HfO2/SiO2 on a (110)-oriented silicon substrate, O atom (bonded to 2 Si at 1.59 Å with an angle of 146°; 1.9 Å into the amorphous SiO2 from the SiO2/HfO2 interface nearest the channel's upper face) in a stack by HSE06 hybrid DFT (remark: one small model of the interface) -> intrinsic-atomic-orbital (IAO) charge of O (ground state) -0.92 e
(001)Si/SiO2 structure (model no. 4), O atom (bonded to 1 Si at 1.53 Å; 0.0 Å from the defect's centre; 7.5 Å into the amorphous SiO2 from the interface) at an O dangling bond (backed by one Si) (charge -1; 7.5 Å into the amorphous SiO2 from the interface) in a stack by HSE06 hybrid DFT (remark: one small model of the interface) -> intrinsic-atomic-orbital (IAO) charge of O (ground state) -1.04 e
interface model of monoclinic HfO2(001) on a-SiO2, O atom (bonded to 1 Si at 1.63 Å and 1 Hf at 1.97 Å with an angle of 137°; bonded to the added Hf; 2.4 Å into the amorphous SiO2 from the interface) at interstitial Hf (charge +2; 1.0 Å into the amorphous SiO2 from the interface) in a stack by HSE06 hybrid DFT (remark: one small model of the interface; includes a wider rearrangement of the stack; atoms move off their sites) -> intrinsic-atomic-orbital (IAO) charge of O (ground state) -0.81 e